Computed values

[DFT-HSE06] ZnCd3Ta2Pd18 (space group #107): density of states within about 0.4 eV of the Fermi energy = 0.413 states/eV per atom
[HSEsol] Co6NiTa2V2 (space group #156): density of states within about 0.4 eV of the Fermi energy = 0.424 states/eV per atom
[DFT-r2SCAN] IrCo2PdGa4 (space group C2): density of states within about 0.4 eV of the Fermi energy = 0.337 states/eV per atom, near-EF spin polarization = 8.57 %, highest spin moment of any atom = 1.291 Bohr magnetons, ΔE vs. R-3m order = 3.422 meV atom⁻¹
[DFT (LDA)] Sc5MnPd4 (space group #123), spin-unpolarized: density of states within about 0.4 eV of the Fermi energy = 0.865 states/eV per atom
[DFT-r2SCAN] Au3Ga (space group Pnma): density of states within about 0.4 eV of the Fermi energy = 0.231 states/eV per atom
[DFT-r2SCAN] Ta2NbMo3 (space group #139): density of states within about 0.4 eV of the Fermi energy = 0.744 states/eV per atom
[DFT-HSE06] Rh2CoBi (space group #139), 120-degree spiral spin configuration: density of states within about 0.4 eV of the Fermi energy = 0.294 states/eV per atom, highest spin moment of any atom = 2.350 Bohr magnetons
[vdW-DF3-opt1] Ti6ZnSn (space group #123), -2% [001] uniaxial strain: density of states within about 0.4 eV of the Fermi energy = 1.347 states/eV per atom
[DFT (LDA)] Nb2AlGa (space group #15): density of states within about 0.4 eV of the Fermi energy = 0.371 states/eV per atom
[DFT-r2SCAN] Pt3In2 (space group #194), -2% [1-100] uniaxial strain (remark: doubtful): density of states within about 0.4 eV of the Fermi energy = 0.210 states/eV per atom
[r2SCAN+rVV10] GaYB6N8 (space group #25), P = 1 GPa: density of states within about 0.4 eV of the Fermi energy = 0.103 states/eV per atom
[DFT-r2SCAN] CuCr5Se8 (space group #216): density of states within about 0.4 eV of the Fermi energy = 0.278 states/eV per atom, near-EF spin polarization = 89.15 %, highest spin moment of any atom = 3.575 Bohr magnetons
[SOGGA] Y7Ni2TeSe (space group Imm2), +0.5% uniaxial strain along [001] (remark: doubtful: the average over energy may be far from the value at the Fermi level itself, and can even change the other way): density of states within about 0.4 eV of the Fermi energy = 0.931 states/eV per atom
[r2SCAN+rVV10] Ba3V2O3S4 (space group #173): density of states within about 0.4 eV of the Fermi energy = 0.172 states/eV per atom, near-EF spin polarization = 99.33 %, highest spin moment of any atom = 1.861 Bohr magnetons
[WC] Cu2ZnGaTe4 (space group Ama2): density of states within about 0.4 eV of the Fermi energy = 0.333 states/eV per atom
[DFT-r2SCAN] tungsten trisulphide (space group #113): density of states within about 0.4 eV of the Fermi energy = 0.501 states/eV per atom
[DFT-PBEsol] Zr4HfTaMo2C8 (space group #12): density of states within about 0.4 eV of the Fermi energy = 0.335 states/eV per atom
[DFT-r2SCAN] MoSi3C4 (space group #25), ordered variant in Pm: density of states within about 0.4 eV of the Fermi energy = 0.275 states/eV per atom, ΔE vs. Pmm2 order = -0.001 meV atom⁻¹
[PBEsol+SOC] MnFe2PtNi2 (space group #99) (remark: doubtful): density of states within about 0.4 eV of the Fermi energy = 0.971 states/eV per atom, highest spin moment of any atom = 3.158 Bohr magnetons, magnitude of the largest atomic orbital magnetic moment = 0.064 Bohr magnetons
[DFT-PBEsol] Cr6C5 (space group C2/m): density of states within about 0.4 eV of the Fermi energy = 0.991 states/eV per atom, modulus of rigidity (Hill average) = 139.1 GPa, isotropic Young's modulus in the Voigt–Reuss–Hill (VRH) scheme = 349.8 GPa, νH = 0.258, speed of sound (longitudinal, polycrystalline) = 8.236 km s⁻¹, polycrystalline transverse sound velocity = 4.705 km s⁻¹
[DFT-PBEsol] Y8Te3 (space group #166): density of states within about 0.4 eV of the Fermi energy = 1.129 states/eV per atom
[TM] Sn3Si5C6Ge2 (space group #156), +1.6% (0001) biaxial strain, out-of-plane dimension fixed: density of states within about 0.4 eV of the Fermi energy = 0.123 states/eV per atom
[DFT-PBEsol] Ti9Al3C2N (space group #164), (10-10) in-plane biaxial strain of -1.2%: density of states within about 0.4 eV of the Fermi energy = 0.757 states/eV per atom, E_strain = 3.960 meV atom⁻¹, mean biaxial stress (tension positive) = -3.737 GPa
[DFT-HSE06] Sc2FeZn4Ge2 (space group I4/mmm), spins alternating (110) planes: density of states within about 0.4 eV of the Fermi energy = 0.265 states/eV per atom, highest spin moment of any atom = 2.908 Bohr magnetons